rev-vdW-DF2 gives TaBr₅* dissociation to TaBr₄* + Br* on the (10-12) face of Si-terminated TaSi₂ carrying 6.5 CH₃ per nm² (1.53 nm² cell) (remark: the saddle has no imaginary mode on a rigid slab; the surface itself rearranges; the layer rearranges into a higher form than its reference, and a lower one may exist; getting through the layer probably has a higher barrier) a Ta–Br distance in the transition state, breaking bond of 3.22 Å, a net charge on the adsorbate at the saddle point (Bader partitioning) of -1.19 e and a ZPE(TS) − ZPE(reactant state) of 0.01 eV.